First-principles data

With r²SCAN, we obtain for O7SSrTa (P-1, no. 2) a computed min. direct gap of 2.50 eV.
Calculations on Co2HfO6Sn (P21/c, no. 14) with r2SCAN+U+rVV10 yield a computed min. direct gap of 3.24 eV.
Calculations on Ca2HfRuO6 (Cc) with HSE06 yield a computed min. direct gap of 1.66 eV.
Calculations on Ba6F24HIn4NO (P1, no. 1) with HSE06 yield a computed min. direct gap of 3.58 eV.
With HSE06, we obtain for AlBBeO4 (Pnma, no. 62) a computed min. direct gap of 8.04 eV.
With r2SCAN+rVV10, we obtain for MoO7Y2 (P21/c, no. 14) a computed min. direct gap of 0.96 eV.
With r2SCAN+rVV10, we obtain for S4SnZr (P21/m, no. 11) a computed min. direct gap of 1.31 eV.
Calculations on platinum(II) sulfate (Im-3m, no. 229) with HSE06 yield a computed min. direct gap of 2.45 eV and a computed electronic band gap E_g with SOC included of 2.48 eV.
Calculations on Li2Fe2Ru2O9 (Pbcn) with HSE06 yield a computed min. direct gap of 2.23 eV.
With HSE06, we obtain for ordered ZnSe0.5S0.5 (Pna21, no. 33) a computed min. direct gap of 2.98 eV.
Calculations on SmAgUO5 (R-3m) with r²SCAN (remark: 4f levels left out) yield a computed min. direct gap of 1.14 eV.
With r2SCAN+rVV10, we obtain for Al2GaMoTe6 (P1, no. 1) a computed min. direct gap of 0.67 eV.
With HSE06, we obtain for AgO4U (Cmmm, no. 65) a computed min. direct gap of 1.79 eV.
With HSE06, we obtain for Al2N6W3 (Cm, no. 8) a computed min. direct gap of 1.86 eV.
With HSE06, we obtain for AsCu2KMn2Se2 (P4mm, no. 99) a computed min. direct gap of 1.36 eV.
Calculations on S3SbSc (Pnma, no. 62) with r2SCAN+rVV10 yield a computed min. direct gap of 1.73 eV.
Calculations on S3Zn2 (Pmn21, no. 31) with r2SCAN+rVV10 yield a computed min. direct gap of 0.97 eV.
Calculations on GaO2Sc (P21/m, no. 11) with r²SCAN yield a computed min. direct gap of 1.66 eV.
Calculations on corundum-type rhodium sesquioxide with HSE06 yield a computed min. direct gap of 2.71 eV. As measured, Rh2O3 (III, Pbca) has a band gap of 1.2 eV.
Calculations on B10BeC4 (C2, no. 5) with HSE06 yield a computed min. direct gap of 2.31 eV.
With HSE06, we obtain for FeTe2Tl (I-4m2, no. 119) a computed min. direct gap of 0.95 eV and a computed electronic band gap E_g with SOC included of 0.59 eV. When FeTe2Tl (phase not stated) is measured, the band gap is 0.42 eV (electrical conductivity vs temperature).
With r2SCAN+rVV10, we obtain for rutile titania a computed min. direct gap of 2.22 eV. In the lab, it shows a smallest direct gap of 3.2 eV (rutile).
Calculations on O4PbZn2 (Imma, no. 74) with HSE06 yield a computed min. direct gap of 1.68 eV and a computed electronic band gap E_g with SOC included of 1.70 eV.
Calculations on SrCoSc2S6 (P63/mcm) with r²SCAN yield a computed min. direct gap of 0.27 eV.